Computed values

crystal & case & functional & remark & result \\
\hline
low quartz (SiO2) & sulfur–zirconium defect pair (SO–ZrSi), spin magnetic moments of 1 and 0 μB in charge states +3 and +2, respectively, metastable in charge state +3 & HSE06 & it has rearranged away from the named sites; an unsure charge correction; such values missed their lab check & reorganisation energy λ for q = +3, starting at the q = +2 equilibrium geometry 1.15 eV; dimensionless Huang–Rhys coupling constant S for the defect relaxing in charge state +3 from its charge +2 geometry 32; effective phonon frequency ħΩ for charge state +3 in the +3/+2 configuration coordinate diagram 28 meV; reorganisation energy λ for q = +2, starting at the q = +3 equilibrium geometry 1.46 eV; dimensionless Huang–Rhys coupling constant S for the defect relaxing in charge state +2 from its charge +3 geometry 41; effective phonon frequency ħΩ for charge state +2 in the +3/+2 configuration coordinate diagram 30 meV \\
antiferrodistortive SrTiO3 & cobalt dopant on a titanium site (CoTi), spin magnetic moments of 1 and 2 μB in charge states 0 and -1, respectively, metastable in charge state -1 & HISS & the spin is unsure; a lower electronic state was found; depends on the cell's size; may include a distortion of the host itself; such values missed their lab check & reorganisation energy λ for q = 0, starting at the q = -1 equilibrium geometry 1.15 eV; dimensionless Huang–Rhys coupling constant S for the defect relaxing in charge state 0 from its charge -1 geometry 25; effective phonon frequency ħΩ for charge state 0 in the 0/-1 configuration coordinate diagram 39 meV; reorganisation energy λ for q = -1, starting at the q = 0 equilibrium geometry 1.50 eV; dimensionless Huang–Rhys coupling constant S for the defect relaxing in charge state -1 from its charge 0 geometry 31; effective phonon frequency ħΩ for charge state -1 in the 0/-1 configuration coordinate diagram 42 meV \\